Crystal & Space group & Case & Functional & Remark & Result \\
\hline
uncovered Ir(111) surface & - & reaction AlHMe2 → AlMe2* + H* (dissociative adsorption), in-plane supercell area 1.02 nm² & rev-vdW-DF2//r2SCAN+rVV10 & not checked against measurements; other bonds change too & reaction energy (from the separated reactants to the product) -3.41 eV \\
zinc blende AlP & #216 & Mo substituting for Al (Mo$_{\mathrm{Al}}$) & r2SCAN meta-GGA & the spin is unsure & unpaired electrons (charge +1) 2; local moment on the Mo atom (charge +1, in its PAW sphere) 1.63 μB \\
Ti ad-cluster of 3 atoms on Si(111) with full H termination, one H to each top Si atom & - & putative global minimum, including any reaction with the surface & r2SCAN+rVV10 & this method missed its lab check; it reacts with the surface, and a lower structure may well be missing & binding energy per atom against isolated adatoms (positive if bound) 1.55 eV; energy per atom relative to the bulk metal 0.89 eV; binding energy per atom against free atoms (positive if bound) 3.98 eV \\
gallium zinc oxide (amorphous, 5 Ga per 1 Zn) & - & Zn atom (neighbours O at 1.94, 2.01, 2.06, 2.10 and 2.22 Å; nearest metal Zn at 2.79 Å; 2.58 Å from the defect) at interstitial H (charge +1; as a hydroxyl; nearest metals Ga at 2.5 Å, Zn at 2.6 Å, Ga at 2.8 Å, Ga at 3.4 Å and Zn at 3.5 Å) & LAK ΔSCF on r2SCAN geometries & not checked against measurements; a learned potential made the glass; includes a lasting rearrangement of the glass; without the cell's charged background, about 0.2 eV higher per unit of positive charge & core-level Zn 2p binding-energy shift (relative to its element's mean in the defect-free film) -0.18 eV \\
ZnSe & #216 & (110) APB with an in-plane rigid-body translation, after shear displacement parallel to the boundary plane, starting from the ideal structure & r2SCAN meta-GGA & - & expansion normal to the fault 0.313 Å \\
bare TiN(100) & - & reaction Si(nPr)Cl3 → SiC3H7Cl2* + Cl* (Si(nPr)Cl3 = trichloro(propyl)silane), 1.16 nm² cell & RPBE//r2SCAN+rVV10 & not checked against measurements & reaction energy (from the separated reactants to the adsorbed products) -0.68 eV \\
OH adsorbed on hydroxylated monoclinic HfO2(-111), with 2.3 terminal OH and 2.3 bridging OH per nm² & - & coverage 0.76 per nm², intact & ωB97M-V//r2SCAN+rVV10 & not checked against measurements & adsorption energy (negative if bound) -1.47 eV \\
atomic C on the Si-terminated C54-TiSi2(111) surface & - & axes a < b < c, 1.5 C atoms/nm², most stable site & rev-vdW-DF2 & this method missed its lab check on pure metals; the clean surface is partly reconstructed; a host atom moved far off its site & adsorption energy (C taken from gaseous CH4 minus 2 H2, negative if exothermic) 1.51 eV \\
gas-phase dissociative ionization e⁻ + HfMeF → HfMe⁺ + F + 2 e⁻ & - & - & CCSD(T)//ωB97X-D3(BJ) & not checked against measurements; the spin-orbit correction may lower a closed shell slightly too much & thermochemical threshold energy at 0 K 13.37 eV \\
indium gallium oxide (amorphous, 3 In per 1 Ga) & - & O atom (bonded to 2 In and 1 Ga; 3.10 Å from the defect) at an O vacancy holding one H (charge +1; as H on metal; the missing O was bonded to 1 In and 2 Ga; nearest metals Ga at 1.7 Å, In at 2.2 Å, Ga at 2.4 Å, Ga at 2.7 Å and Ga at 3.5 Å) & HSE06 on r2SCAN geometries & such values missed their lab check; a learned potential made the glass & quadrupole coupling C_Q of ¹⁷O -4.89 MHz \\
Co_5 cluster on 1L-WSe$_2$ & - & adsorption only, no surface reaction & DFT (PBEsol) & the same calculation in r2SCAN+rVV10 missed its lab check; rests on an intact structure that is metastable against reacting with the surface & energy of the heaped or upright form less the flat-lying form -1.07 eV \\
isolated neutral C–Mn diatomic system & - & lowest electronic state found, relative to the separated-atom limit & scalar-relativistic Hartree-Fock & not checked against measurements & interaction energy (0.35 Å apart) 888.8 eV; interaction energy (0.4 Å apart) 639.5 eV; interaction energy (0.45 Å apart) 470.7 eV; interaction energy (0.5 Å apart) 347.7 eV; interaction energy (0.6 Å apart) 189.3 eV; interaction energy (0.7 Å apart) 104.4 eV \\
isolated neutral Se–Tl diatomic system & - & lowest electronic state obtained, classical binary collision, repulsive part of the potential only, energy in the centre-of-mass frame & scalar-relativistic LDA & not checked against measurements & momentum-transfer cross section (at 100 eV) 4.99 Å²; momentum-transfer cross section (at 300 eV) 3.27 Å²; momentum-transfer cross section (at 1000 eV) 1.88 Å²; momentum-transfer cross section (at 3000 eV) 1.03 Å² \\
N2H4 adsorbed on Ru(0001) & - & - & RPBE//rev-vdW-DF2 & the same calculation in rev-vdW-DF2 missed its lab check on binding energies & harmonic free energy of adsorption at 10 Pa (200 °C) 0.50 eV; harmonic free energy of adsorption at 10 Pa (300 °C) 0.76 eV; harmonic free energy of adsorption at 10 Pa (400 °C) 1.01 eV \\
loss of SiH$_3$ from In(SiH$_3$)$_3$ to give In(SiH$_3$)$_2$ in the gas phase & - & - & CCSD(T)//ωB97X-D3(BJ) & not checked against measurements & bond dissociation energy at 0 K 2.59 eV \\
AlN(0001) slab in which three of every four top aluminum atoms carry NH$_2$ and the fourth carries NH$_3$ & - & bis(acetylacetonato)dicarbonylruthenium adsorbed, 1.00 nm² supercell, gas pressure 10 Pa & transition-state theory on rev-vdW-DF2//r2SCAN+rVV10 & not checked against measurements; crowded by its periodic images; the polar slab has an unscreened field & log10 of the equilibrium fractional coverage by the intact molecule, ignoring reactions (250 °C) -9.9 \\
gaseous HfHCl⁻ & - & anion of: chlorohydridohafnium & ωB97M-V//ωB97X-D3(BJ) & - & ground-state spin multiplicity 2 \\
extra Al atom in OSG (SiCOH) with a CH3:Si ratio of 1:3 & - & charge state 0, averaged over the lowest-energy site in each cell & r2SCAN meta-GGA & not checked against measurements; the glass is a bond-switching model & solution energy (against bulk Al) 2.06 eV; solution energy (against a free Al atom) -1.53 eV \\
Te segregated at the Σ5 (210)[001] symmetric tilt grain boundary in fcc Cu & - & one impurity atom per 0.86 nm² & r2SCAN meta-GGA & only its sign was checked against measurements & Rice-Wang change in the work of separation per solute atom (negative if embrittling) (solute left where the cleavage finds it) -2.38 eV; change in the work of separation per area (solute left where the cleavage finds it) -0.44 J/m² \\
beta-Si$_3$N$_4$ (0001) with 6.0 OH and 6.0 NH groups per nm² & - & reaction OH* + BuSH → SBu* + H2O (BuSH = butanethiol), 1.50 nm² supercell, gas pressure 10 Pa & transition-state theory on optB88-vdW//r2SCAN+rVV10 & r2SCAN+rVV10 missed its lab check on sticking probabilities; the slab has a lower form & log10 of the net rate per site in s⁻¹, ignoring competing reactions (150 °C) -22.5; log10 of the net rate per site in s⁻¹, ignoring competing reactions (250 °C) -18.5; log10 of the net rate per site in s⁻¹, ignoring competing reactions (350 °C) -15.8; log10 of the net rate per site in s⁻¹, ignoring competing reactions (450 °C) -13.9 \\
the reaction CHCHO* → HCO* + CH* on Rh(111) & - & - & RPBE//rev-vdW-DF2 & - & activation barrier from the adsorbed reactant 0.62 eV \\
N$_2$H$_4$/wurtzite ZnO(10-10) adsorption system, fluorinated surface with 11.9 fluorine atoms/nm² & - & 0.75 intact molecules per nm² & HSE06-D3//r2SCAN+rVV10 & not checked against measurements; the surface is metastable, as it has a lower form; a bond of the surface opens & adsorption energy (negative if bound) -1.76 eV \\
gas-phase dissociation Ga(vinyl)2⁻ → Ga(vinyl)⁻ + C2H3 & - & - & ωB97M-V//ωB97X-D3(BJ) & not checked against measurements & dissociation energy at 0 K 3.02 eV \\
gaseous MoCl5 in the saturated vapor over solid Mo2Cl10 & - & molecular crystal, space group C2/m, 3 formula units per primitive cell & rev-vdW-DF2 & this method missed its lab check on differences between like compounds; melting and decomposition are ignored; the crystal's vibrations may need more k-points; the crystal's electronic state is unsure; this functional's sublimation energies depend on the pseudopotentials & mole fraction (at the temperature where the vapor pressure is 1 Torr) 1 \\
InGaZnO$_4$ & #10 & S substituting for O (S$_{\mathrm{O}}$), Ga and Zn ordered in rows, charge +1, spin 1/2, on the O site with 2 Ga and 2 Zn at a mean 2.03 Å, about Cs symmetry, nucleus: Ga with 3 O at 1.82 to 1.89 Å and 1 S at 2.25 Å, 2.25 Å from the atom with the most spin, mean of 2 alike & DD-PBE0 on HSE06 geometries & this charge is never the stable one & net spin on the atom (in its Voronoi cell) -0.006 electrons \\
bare (100) face of W & - & one impact of a neutral 15 eV He atom, θ = 0° from the surface normal, impact parameter b = 0.55 Å (W, top layer) and 1.49 Å (W, depth 1.5 Å), T$_{slab}$ = 0 K, depth = 0 at the topmost host atom, negative above & r2SCAN molecular dynamics & one trajectory, not a mean & distance from the projectile to its nearest atom (at 14.3 fs) 1.74 Å; distance from the projectile to its nearest atom (at 17 fs) 2.18 Å; distance from the projectile to its nearest atom (at 22 fs) 2.72 Å; distance from the projectile to its nearest atom (at 27 fs) 3.03 Å; distance from the projectile to its nearest atom (at 29.5 fs) 3.35 Å; distance from the projectile to its nearest atom (at 34.5 fs) 3.80 Å \\
transfer of PF$_2$ from adsorbed Mo(PF$_2$) to the Mo(110) surface, leaving a Mo adatom & - & - & harmonic transition-state theory on rev-vdW-DF2 & this method missed its lab check on barriers; the saddle has no imaginary mode on a rigid slab & log10 of the forward rate constant in s⁻¹ (200 °C) 10.7; log10 of the forward rate constant in s⁻¹ (300 °C) 11.0; log10 of the forward rate constant in s⁻¹ (400 °C) 11.2; log10 of the backward rate constant in s⁻¹ (300 °C, per site at unit coverages) 10.4 \\
an isolated pair of neutral C and Ne atoms & - & lowest electronic state found, the interaction energy over the bare nuclei's repulsion & scalar-relativistic r2SCAN & not checked against measurements & screening function (2.2 Å apart) 0.000126; screening function (2.4 Å apart) 8.11e-06 \\
[NbO(OH)3(H2O)2](aq) + H3PO4(aq) = [NbO(H2PO4)(OH)2(H2O)2](aq) + H2O & - & ligand, in any protonation state: phosphate & DLPNO-CCSD(T)/CBS//B3LYP-D4 plus ωB97M-V/SMD solvation with no outer waters & not checked against measurements, and ωB97M-V/SMD's mean absolute error on binding constants is 8.1 log units & log10 of the equilibrium constant at 25 °C 7.2 \\
gaseous V(CF3)Cl3 & - & name: trichloro(trifluoromethyl)vanadium & ωB97M-V//ωB97X-D3(BJ) & - & change in the cation's energy on relaxing from the neutral's geometry -0.34 eV; change in the anion's energy on relaxing from the neutral's geometry -0.56 eV \\
(100) HfF$_4$ & - & reaction Hf* + 4 F* + NH3(g) → Hf vacancy + HfF4(NH3)(g) at a top Hf atom (originally bonded to 6 F), 1.52 nm² slab cell & RPBE//r2SCAN+rVV10 & not checked against measurements & overall reaction energy per atom removed 0.07 eV \\
single Ru atom on a pristine graphene monolayer without a substrate & - & as adsorbed & r2SCAN+rVV10 & this method missed its lab check & distance from the sheet's mid-plane 1.73 Å \\